Task: estimate the TASK result for ordered PbS<sub>0.25</sub>Te<sub>0.75</sub> (space group R-3m, No. 166).
Answer: calculated band gap 1.21 eV

Task: estimate the PBEsol result for Fe6 Ir1 Si1 (space group R-3m, No. 166).
Answer: volume 11.4 Å³/atom

Q: What does PBEsol give for KSrSb (space group P63/mmc)?
A: The calculated smallest direct gap is 0.485 eV.

Q: What does r²SCAN give for Al2 Ni1 Sc1 (space group Cmcm, No. 63) (under uniaxial strain of +3.6% in the [100] direction)?
A: The reflectance at 589 nm is 54.12 %, the refractive index at 589 nm is 3.018, the extinction coefficient at 589 nm is 3.189, the refractive index at 193 nm is 1.325 and the extinction coefficient at 193 nm is 2.476.

Task: estimate the PET-OMat-S (machine-learned potential) result for In5NAs3Sb (space group R3m).
Answer: lowest optical phonon at the zone centre (negative if imaginary) 26.42 cm⁻¹

Task: estimate the r²SCAN result for Ge1 Se2 Ta1 (space group P6<sub>3</sub>/mmc, No. 194).
Answer: bulk modulus 70 GPa

Task: estimate the PBEsol result for Fe1 Pd12 Pt3 (space group P4/mmm, No. 123) (5 GPa).
Answer: lattice constant a 3.839 Å, lattice constant c 15.38 Å, density 14.06 g/cm³, mean distance to the nearest neighbour 2.694 Å, shortest distance from Pd to its first shell of neighbours 2.659 Å and longest distance from Pd to its first shell of neighbours 2.760 Å

Q: What does PBEsol give for InSc2Al4N7 (space group R3m) (on the lattice of InGa2Al4N7)?
A: The hole mass (harmonic mean over directions) is 0.764 m_e.